Simulation summary

Q: What does DFT (r2SCAN) give for the (S_As + Si_As) complex in GaAs (charge 0, Cs symmetry)?
A: The average Si–Ga bond length (4 bonds of the defect Si, 64-site supercell, single k-point) is 2.372 Å, the average S–Ga bond length (4 bonds of the defect S, 64-site supercell, single k-point) is 2.491 Å and the net μ_spin is 0 μ_B.